LiIrF4 (I-42m) by r²SCAN+U -> E_f -2.09 eV/atom
K2IrClF5 (Cmcm) by r²SCAN -> mass density 4.03 g/cc, energy relative to the most stable decomposition products 20 meV per atom, E_coh 3.85 eV/atom
GdCoB2 (Pnma) by r²SCAN -> bulk modulus B 146 GPa
Rh3CdInPb (P3m1) by r²SCAN -> E_f -0.25 eV/atom
CaBiO2I (Cmcm) by GGA-PBE -> calculated energy band gap 2.77 eV
CrTh2VS6 (P2_1/c) by r²SCAN -> mass density 6.12 g/cc, energy relative to the most stable decomposition products 5 meV per atom, E_coh 5.61 eV/atom
RbAcSnO4 (I4mm) by r²SCANh -> calculated E_g (direct) 4.71 eV, mass density 7.47 g/cc, energy relative to the most stable decomposition products 24 meV per atom
AgMgGaF6 (Imma) by HSE -> calculated energy band gap 4.88 eV
Ti2ReNi (Fm-3m), (111) surface, another cut by r²SCAN -> surface formation energy 2.59 J/m^2
CsNaSn2 (P21/c) by HSE -> calculated energy band gap 1.34 eV
RaMn2O4 (Cmmm) by r²SCAN -> net spin moment 0.00 μ_B/atom
SrAs2O6 (P6_3/mcm) by r²SCAN -> r2SCAN high-frequency relative permittivity 3.26